Crystal & System & Method & Remark & Result \\
\hline
the reaction HCOOH* → CHOH* + O* on Ru(10-15) precovered with 0.6 cymene per nm² & 1.69 nm² cell, cymene: p-cymene & harmonic transition-state theory on r2SCAN+rVV10//rev-vdW-DF2 & the same calculation in rev-vdW-DF2 missed its lab check on clean surfaces' barriers; the barrier may be far too high, as the path may not begin at the reactant's lowest pose; the search may have missed a lower arrangement of the layer & 300 °C reverse rate constant per site at unit coverages, log10(k/s⁻¹) -0.8 \\
monoclinic-phase HfO₂(001) capacitor with Ti₃AlC(001) electrodes & O atom (bonded to 3 Hf at 2.06 to 2.36 Å and 1 Ti at 2.26 Å; 3.9 Å from the defect's centre; 3.1 Å into the monoclinic HfO2(001) from the electrode's outer plane) at Cl on C's site (0.8 Å into the electrode from the electrode's outer plane) in a stack & LAK ΔSCF on r2SCAN geometries & atoms' shifts narrowly missed their lab check; one small model of the interface; includes a wider rearrangement of the stack; the stack's own moments are left out & EB(O 1s, with defect) − EB(O 1s, same atom without defect) 0.23 eV \\